Calculated properties

rev-vdW-DF2 gives the reaction BH3* → BH2* + H* on Ir(111) precovered with 7.8 F per nm² (1.03 nm² cell) (remark: this method missed its lab check on clean surfaces' barriers; any barrier to entering the layer is left out; no saddle was found on the path) a barrier along the proposed path, relative to the gas-phase reactant of -2.60 eV.
rev-vdW-DF2 gives the dissociation of adsorbed MoO2Cl2 into adsorbed MoO2Cl and Cl on O-precovered Mo(110) (6.2 O atoms per nm²) (simulation cell of 1.12 nm² in the surface plane) (remark: this method missed its lab check on clean surfaces' barriers; the layer rearranges into a higher form than its reference, and a lower one may exist; no saddle, and the path may rise further) a barrier along the proposed path, relative to the gas-phase reactant of -3.86 eV.
optB88-vdW//rev-vdW-DF2 predicts that SiH2Cl2* → SiH2Cl* + Cl* on Ru(0001) (remark: the same calculation in rev-vdW-DF2 missed its lab check; it probably has a faster way to split; no saddle was found on the path; a reactant or product has no intact minimum) has a barrier along the proposed path, relative to the gas-phase reactant of -0.44 eV.